| Formula | Space group | Case | Theory | Remark | Result |
|---|---|---|---|---|---|
| amorphous 2:2:1 indium-gallium-zinc oxide | - | O atom (bonded to 1 In, 1 Ga and 1 Zn at 1.84 to 2.20 Å), defect-free, melt-quenched sample 7 | HSE06 on r²SCAN geometries | such values missed their lab check; a learned potential made the glass | quadrupole coupling C_Q of ¹⁷O -3.39 MHz |
| β-Si3N4 | P63/m | vacancy of N next to a vacancy of Si, charge 0, spin 1/2, on the N site with 3 Si at a mean 1.73 Å, about Cs symmetry, nucleus: Si with 4 N at 1.70 to 1.77 Å, 3.41 Å from the atom with the most spin, mean of 2 alike | r²SCAN on HSE06 geometries | - | net spin on the atom (in its Voronoi cell) 0.000 electrons |
| amorphous Ga-Zn oxide (Ga:Zn = 1:1) | - | Ga atom (neighbours O at 1.83, 1.83 and 1.92 Å; nearest metal Ga at 2.61 Å; 4.38 Å from the defect) with the most spin in its sphere at an O vacancy holding one H (charge 0; as H on metal; the missing O was bonded to 3 Ga; nearest metals Ga at 1.8 Å, Ga at 1.9 Å, Ga at 2.3 Å, Zn at 3.1 Å and Zn at 3.2 Å) | HSE06 on r²SCAN geometries | a learned potential made the glass; this form is never the stable one in HSE06 | net s spin on the atom (in its PAW sphere) 0.087 electrons; net p spin on the atom (in its PAW sphere) 0.102 electrons; net d spin on the atom (in its PAW sphere) 0.014 electrons |
| reaction 28 TiAl(s) + Al(C2H5)3(g) → 29/2 TiAl2(s) + 15/2 TiH2(s) + 6 TiC(s) | - | - | optB88-vdW//rev-vdW-DF2 | this method missed its lab check, putting depositions too far uphill | electronic reaction energy -17.31 eV; reaction free energy with each gas at 1 bar (200 °C) -15.91 eV; reaction free energy with each gas at 1 bar (300 °C) -15.38 eV; reaction free energy with each gas at 1 bar (400 °C) -14.88 eV |